[GGA-PBEsol] WGe5C6 [C222, orthorhombic]: density of states within about 0.4 eV of the Fermi level = 0.321 states/eV per atom
[DFT-LDA] ordered WNbS2Te1.5Se0.5 [Pm, monoclinic]: density of states within about 0.4 eV of the Fermi level = 0.428 states/eV per atom
[BEEF-vdW] Ni3CoAgNb [R3m, rhombohedral]: density of states within about 0.4 eV of the Fermi level = 0.978 states/eV per atom, energy of mixing from NbAgCo4 and NbAgNi4 in the F-43m structure = 14.74 meV/atom
[HISS] CoPt2 [C2/m]: density of states within about 0.4 eV of the Fermi level = 0.346 states/eV per atom, spin polarisation near the Fermi level = -22.10 %, largest spin moment on one atom = 2.519 μB
[SOGGA] Zn5Ti [P2/m, monoclinic]: density of states within about 0.4 eV of the Fermi level = 0.448 states/eV per atom
[r2SCAN+D3(BJ)] V3Ta2TiN6 [P3m1, trigonal], with the lattice vectors of TiTa2Nb3N6: density of states within about 0.4 eV of the Fermi level = 0.226 states/eV per atom, spin polarisation near the Fermi level = -27.09 %, largest spin moment on one atom = 0.569 μB
[optB88-vdW] Au3AgNb [Cm, monoclinic]: density of states within about 0.4 eV of the Fermi level = 0.762 states/eV per atom
[HSE] Rh2IrTe3S6 [C2/m, monoclinic]: density of states within about 0.4 eV of the Fermi level = 0.232 states/eV per atom
[HSE] Pd10TaZr [C2/m, monoclinic]: density of states within about 0.4 eV of the Fermi level = 0.301 states/eV per atom
[DFT-LDA] ordered Ta4AlSi0.5Ge0.5 [P422, tetragonal]: density of states within about 0.4 eV of the Fermi level = 0.617 states/eV per atom, energy of mixing from Ta4AlSi and Ta4AlGe in the I422 structure = -2.551 meV/atom
[r²SCAN] ordered ZrSiTe0.5Se0.5 [P4mm, tetragonal]: density of states within about 0.4 eV of the Fermi level = 0.180 states/eV per atom
[MN15-L] Al4Cu4Mo3V [I4mm, tetragonal]: density of states within about 0.4 eV of the Fermi level = 0.442 states/eV per atom